Calculated properties

compound & symmetry & case & theory & result \\
\hline
trigonal MgCdZnO3 & P3m1 & [1-100] axis strained uniaxially by -0.75% & r2SCAN meta-GGA & ⟨ε⊥⟩ 0.269 % \\
monoclinic Na2LaYTe4 & P2/m & - & DD-RSH-CAM & calculated band gap 2.23 eV \\